Simulation summary

crystal & space group & case & theory & surface energy of the easiest face's energetically favored termination at the upper limit of the O chemical potential [J/m²] \\
\hline
UMnO$_4$ & No. 65 & rich: O & DFT-r2SCAN & 0.57 \\